DFT results

When a surface Cu atom (bonded to 9 Cu, and to Hf of the adsorbate; 0.1 Å below the adsorbate-free surface's top heavy atom) beside the adsorbed product of the step HfCl4 → HfCl3* + Cl* on adsorbate-free Cu(111) (at a coverage of 1.14/nm²) is calculated with r2SCAN on r2SCAN+rVV10 geometries (remark: the product may have lower forms), the ground-state Bader charge of Cu is -0.42 e and the final-state partial charge on Cu from Bader analysis, including the charge of the core hole is 0.03 e.